additional cobalt atom in the amorphous Y₂Si₂O₇ matrix, charge state 0, averaged over cells / r²SCAN (remark: a learned potential made the glass) / Bader charge of Co (at the start of migration) 0.20 e / net spin moment (at the start of migration) 1 μB / distance from Co to its nearest atom (at the start of migration) 1.88 Å / strain energy of the glass (at the start of migration) 3.65 eV
clean Co(0001) surface, surface Co atom (bonded to 9 Co, and to O and C of the adsorbate; 0.1 Å above the adsorbate-free surface's top heavy atom) beside the adsorbed product of the step W(CO)5* → W(CO)4* + CO* (earlier: W(CO)6 dissociates at its bond to CO), adsorbed at an areal density of 1.19/nm² / r2SCAN on r2SCAN+rVV10 geometries (remark: the product may have lower forms) / Bader charge of Co (ground state) 0.18 e / Bader charge of Co (with the core hole, counting its charge) 0.06 e / local spin moment of Co (ground state) 1.85 μB / local spin moment of Co (with the core hole) 0.53 μB